Computed values

According to r²SCAN+rVV10//rev-vdW-DF2, the reaction cyclo[CH(O)CHCHCHCHCH]* → cyclo[CCHCHCH(O)CHCH]* + H* on Ir(100) (remark: the same calculation in rev-vdW-DF2 missed its lab check) has an activation barrier from the adsorbed reactant of 0.53 eV.
According to ωB97M-V//r²SCAN+rVV10, the reaction Ge-H* + ZrCl4 → Ge-Cl* + ZrHCl3 (ligand's swap with surface hydrogen) on Ge(100) (2×1) surface with two H per dimer, one on each dimer atom (1.28 nm² supercell) (remark: not checked against measurements) has an adsorption energy before reaction (negative if bound) of -0.69 eV, a reaction energy (from the separated reactants to the separated products) of 1.28 eV, a reaction energy (from the separated reactants to the adsorbed products, before desorption) of 0.39 eV and a desorption energy of the gaseous product of 0.89 eV.
At the LAK on r²SCAN geometries level, an O atom (bonded to 4 Zn; 2.98 Å from the defect) at an O vacancy holding one H (charge +1; as H on metal; the missing O was bonded to 2 In and 2 Zn; nearest metals Zn at 1.9 Å, Zn at 2.2 Å, In at 2.4 Å, In at 2.4 Å and Zn at 3.1 Å) in amorphous In-Zn oxide (In:Zn = 1:3) (remark: such values missed their lab check; a learned potential made the glass) shows a quadrupole coupling C_Q of ¹⁷O of 1.68 MHz.
At the r²SCAN ΔSCF on r²SCAN+rVV10 geometries level, a surface Zn atom (bonded to 4 O; 1.3 Å below the adsorbate-free surface's top heavy atom) beside the adsorbed product of the step O-Sn(OMe)3* + H2O → O-Sn(OH)(OMe)2* + MeOH (earlier: Sn(OMe)4 monomer binds at O-H and loses OMe as MeOH) on hydroxylated (0001) surface of wurtzite ZnO with 5.6 bridging OH groups per nm² (coverage 0.92 × 10¹⁴ cm⁻²) (remark: its lab check passed, but had no case like this; the slab has an unscreened polarization field; the product may have lower forms) shows a final-state (screening) part of the Zn 2p3/2 shift (relative to the substrate's own line) of 0.17 eV.
According to DFT-HSE06, the Rh_{Al} defect in alpha-Al2O3 in No. 167 (charge -3, spin 1/2, about C1 symmetry, nucleus: O with 4 Al at 1.85 to 2.00 Å, 2.97 Å from the atom with the most spin) (remark: this charge is never the stable one) has a net p spin on the atom (in its PAW sphere) of 0.010 electrons.
According to PBEsol ΔSCF on HSE06 geometries, a Ga atom (bonded to 1 N at 1.91 Å and 4 O at 1.93 to 2.11 Å; bonded to the added N; 0.9 Å into the amorphous In3GaZn2O8 from the interface) at an O vacancy with added N (charge -1; 0.1 Å into the amorphous In3GaZn2O8 from the interface) in a stack of Al2O3 on In3GaZn2O8 (both amorphous) (remark: atoms' shifts narrowly missed their lab check; one small model of the interface) has a core-level Ga 2p binding-energy shift (relative to the mean line inside the amorphous In3GaZn2O8 without the defect) of -0.14 eV, an initial-state part of the Ga 2p shift (relative to the mean line inside the amorphous In3GaZn2O8 without the defect) of -0.08 eV and a final-state (screening) part of the Ga 2p shift (relative to the mean line inside the amorphous In3GaZn2O8 without the defect) of -0.06 eV.
According to r²SCAN+rVV10, a Hf atom (bonded to 4 Cl, and to 2 N of the surface) of intact adsorbed HfCl4 on β-Si3N4 (10-10) surface without adsorbates (coverage 0.76 × 10¹⁴ cm⁻²) (remark: partly dissociated, with a bond stretched by over 18%; at best metastable, as a reacted form is lower) has a shortest bond length Hf-Cl of 2.28 Å, a longest bond length Hf-Cl of 2.77 Å, a bond length Hf-N (to the surface) of 2.33 Å and a height above the adsorbate-free surface's top heavy atom of 1.9 Å.
According to PBEsol on HSE06 geometries, Cl_{O}-Nb_{Zr} in monoclinic ZrO2 in No. 14 (charge 0, spin 1, on the O site with 3 Zr at a mean 2.09 Å, about C1 symmetry, nucleus: Zr with 6 O at 2.04 to 2.26 Å and 1 Cl at 2.62 Å, 3.6 Å from the atom with the most spin) has a net spin on the atom (in its Voronoi cell) of 0.010 electrons.
According to rev-vdW-DF2, the reaction SiH3CH3* → SiH2CH3* + H* on Si-terminated PtSi(011) (axes b < a < c) precovered with 3.8 CH3 per nm² (supercell area of 1.58 nm²) (remark: this method missed its lab check on clean surfaces' barriers) has an activation barrier from the adsorbed reactant of 0.53 eV, a reverse activation barrier from the separately adsorbed products of 1.80 eV and an energy of the transition state relative to the gas-phase reactant of 0.20 eV.
According to DFT-r2SCAN, InGaZnO4 (R3m) with Si on 4% of the Zn sites (4.9×10²⁰ cm⁻³) (crystal with Ga and Zn in separate layers, periodic array of neutral dopants, at the undoped r2SCAN lattice, site symmetry m, no spin-orbit coupling) (remark: not checked against measurements) has a Fermi level above the conduction band edge (undoped host with as many electrons in jellium) of 1.140 eV.
At the optB88-vdW//rev-vdW-DF2 level, Mo((CH3)3CN)2(N(CH3)2)2 adsorbed on Mo(321) precovered with 3.0 N(CH3)2 per nm² (supercell area of 1.67 nm²) (remark: the same calculation in rev-vdW-DF2 missed its lab check on clean surfaces; the program warned about an electronic state; an adsorbed state may be short-lived) shows an adsorption energy (negative if bound) of -0.89 eV.
At the r²SCAN on r²SCAN+rVV10 geometries level, a surface Hf atom (bonded to 6 O, and to N of the adsorbate; 0.8 Å below the adsorbate-free surface's top heavy atom; one of 2 alike) beside intact adsorbed Zr(NMe2)4 on clean (-111)-oriented monoclinic HfO2 surface (coverage 0.76 × 10¹⁴ cm⁻²) shows a Bader charge of Hf (ground state) of 2.62 e, a Bader charge of Hf (with the core hole, counting its charge) of 2.74 e and a range of the initial-state Hf 4f7/2 shifts over the like atoms (highest less lowest) of 0.15 eV.
According to rev-vdW-DF2, the band of the rock of CH3 bonded to Si (the highest in wavenumber of 3 such; 3 modes per cell) at the reacting site before the step O-SiMe3* + AlCl3 → O-AlCl2* + SiMe3Cl (earlier: SiMe3(NMe2) binds at O-H and loses NMe2 as HNMe2) on (101)-oriented alpha-cristobalite SiO2 with 4.9 Q3 Si-OH surface sites per nm² (1.6 nm² surface cell) (remark: such values missed their lab check in r2SCAN+rVV10) has a harmonic wavenumber (intensity-weighted mean) of 839 cm-1.
At the ωB97X-D3(BJ) level, the protonolysis reaction WO(OH)F3(g) + H2O(g) → WO(OH)2F2(g) + HF(g) shows an activation entropy at 298 K and 1 bar (from separated reactants, singlet path) of -172.7 J/(mol K) and a zero-point contribution to the activation enthalpy (from separated reactants, singlet path) of 3.8 kJ/mol.
At the r²SCAN+rVV10 level, one Ar atom in glassy InGaZnO4 (lowest-energy interstitial site of one cell, centre 1.24 Å from the nearest pristine host atom, shortest contact with the host Ar···O 2.67 Å, static configuration) (remark: a learned potential made the glass; bonds of the glass change) shows a harmonic wavenumber of the guest with the glass held still (highest mode) of 240 cm-1, a harmonic wavenumber of the guest with the glass held still (2nd highest mode) of 210 cm-1 and a harmonic wavenumber of the guest with the glass held still (3rd highest mode) of 130 cm-1.
At the HISS level, the Si vacancy-H complex in the near-interface region of SiO2 on polar faces of 4H-SiC (0.7 Å inside 4H-SiC from interface 1, SiO2/4H-SiC on the (0001) Si face) (remark: one site in one model; the defect moves or rebonds away from this site; includes a wider rearrangement of the stack; a broken-symmetry spin state; not checked against measurements) shows a binding energy (positive if bound) relative to a free H atom (charge +1 before and after) of 2.01 eV.